Computed values

| Crystal | Symmetry | Theory | Result |
|---|---|---|---|
| IrAlSi6 | R-3, rhombohedral | DFT (r2SCAN) | net magnetization 0.00 μ_B/atom |
| InSi2P | Pmn21, orthorhombic | r2SCAN+rVV10 | ε(0) 12.6 |